DFT results

TiIn₂Sn (#55)
functional: DFT (r2SCAN)
formation energy: -0.20 eV/atom

La3Sn (Cmcm)
functional: DFT (r2SCAN)
formation energy: -0.55 eV/atom

ZnMo₆N₆ (#225)
functional: DFT (r2SCAN)
formation energy: -0.33 eV/atom

Pb3MnO4 (P63/m)
functional: r2SCAN+U+rVV10
formation energy: -1.42 eV/atom

MoCrP₂ (#187), NM calculation
functional: DFT (r2SCAN)
formation energy: -0.54 eV/atom

R-Nb₂O₅ (#12)
functional: DFT (r2SCAN)
formation energy: -2.88 eV/atom
measured: Nb2O5 (phase not stated): formation enthalpy -2.821 eV/atom (298 K)

Ba₃V₄Ag₃ (#65)
functional: DFT (r2SCAN)
formation energy: 0.17 eV/atom

MnFe₅B₃ (#69)
functional: DFT (r2SCAN)
formation energy: -0.24 eV/atom

Ni₂Rh₂O₅ (#12)
functional: r2SCAN+U
formation energy: -1.02 eV/atom

HgReO3 (Pn-3)
functional: r2SCAN+rVV10
formation energy: -1.17 eV/atom

Nb₂Mn₄Si₅ (#72)
functional: DFT (PBEsol)
formation energy: -0.59 eV/atom

Sr3La2As4 (R3)
functional: DFT (r2SCAN)
formation energy: -1.50 eV/atom

Sr₄O₃ (#166)
functional: DFT (r2SCAN)
formation energy: -2.45 eV/atom

MoCu6 (P6/mcc)
functional: DFT (r2SCAN)
formation energy: 0.17 eV/atom

Mn₂IrO₆ (#113)
functional: r2SCAN+U
formation energy: -1.57 eV/atom

NaSr₂Se (#129)
functional: DFT (r2SCAN)
formation energy: -1.15 eV/atom

TiIn₂Ge (#4)
functional: DFT (r2SCAN)
formation energy: -0.30 eV/atom

AlHTe (#4)
functional: r2SCAN+rVV10
formation energy: -0.30 eV/atom

CoSc₂VN₄ (#12)
functional: DFT (r2SCAN)
formation energy: -1.23 eV/atom

La₃AlO (#221)
functional: SCAN
formation energy: -1.46 eV/atom

HfRuTaO₇ (#14)
functional: r2SCAN+rVV10
formation energy: -2.59 eV/atom

AuGaZrO₄ (#13)
functional: DFT (r2SCAN)
formation energy: -2.28 eV/atom

Ca3LaGaSb4 (Immm)
functional: DFT (r2SCAN)
formation energy: -1.03 eV/atom

Ti₆MnGe (#59)
functional: DFT (r2SCAN)
formation energy: -0.23 eV/atom